* Sn at the coincidence interface of Cu(111) with two sheets of 2H-MoS2, interfacial solute density of one atom per 1.04 nm², 19:12 surface cells in coincidence at 6.6°, MoS2 side strained by -0.2% and -0.2%: RPBE+D4 (remark: the same calculation in r2SCAN missed its lab check; an idealized interface, with no sites tried inside the MoS2; includes a transfer of charge that parted faces wouldn't have) Rice-Wang change in the work of separation per solute atom (negative if embrittling) (solute on the MoS2 fracture surface) 1.50 eV